First-principles data

| Compound | System | Functional | Remark | Result |
|---|---|---|---|---|
| 4H-silicon carbide | P–C defect pair (P_Si–C_Si), ground-state configuration in each charge state | DD-r²SCAN | not checked against measurements | lowest eigenvalue of the elastic dipole tensor in charge state -1, with the Fermi level at the VBM (positive for lattice expansion) -18.2 eV; second-largest principal value of the elastic dipole tensor Pij at q = -1 with the Fermi level at the valence band edge (positive sign for expansion) -14.9 eV; elastic dipole tensor, max. principal value (q = -1, EF at VBM, > 0 for expansion) 3.6 eV |
| P atom adsorbed on the Al/Ru-terminated (110) surface of RuAl | - | optB88-vdW//rev-vdW-DF2 | the same calculation in rev-vdW-DF2 missed its lab check | formation energy relative to PH₃(g) and H₂(g) -1.94 eV |